Calculated properties

compound, system, method, remark, out-of-plane polarization in the film's middle as a share of the bulk's [%]
WZ Al0.86Sc0.14N(0001) between W-terminated WN(0001) plates with no voltage across them, "8 cation planes thick, ordered alloy with zigzag chains of the rarer cation, NiAs-type WN strained to fit the film, abrupt single-domain model", r²SCAN+rVV10, not checked against measurements, 102
shorted capacitor of polar (Pca21) Hf0.5Zr0.5O2 (001) on Ti-ended TiN(111) and under Al(111), "8 cation planes thick, ordered alloy, rock-salt TiN and fcc Al strained to fit the film, abrupt single-domain model, polarization counted from cubic fluorite, polarized toward the top interface", r²SCAN+rVV10, not checked against measurements; the top electrode is strained by up to 6.9%; an electrode reconstructed, 112
a shorted capacitor of polar (Pca21) ZrO2 (001) between W(110) electrodes, "8 cation planes thick, bcc W strained to fit the film, abrupt single-domain model, polarization counted from cubic fluorite, with 1/2 O added for each outermost cation at its top interface, polarized away from the top interface", r²SCAN+rVV10, not checked against measurements, 107